Calculated properties

With DD-r²SCANH with spin-orbit coupling, we obtain for orthorhombic BaCN<sub>2</sub> (barium cyanamide) (space group #62) a calculated energy band gap of 5.80 eV.
With HSE06 hybrid DFT, we obtain for orthorhombic CaLaNb<sub>2</sub>O<sub>3</sub>N<sub>3</sub> (space group #26) a calculated energy band gap of 2.87 eV.
Calculations on orthorhombic PaPo<sub>2</sub>Te<sub>3</sub> (space group #63) with vdW-DF-cx yield a calculated energy band gap of 0.00 eV.
Calculations on triclinic Mg<sub>2</sub>VWO<sub>6</sub> (space group #1) with r²SCAN+U yield a calculated energy band gap of 1.42 eV.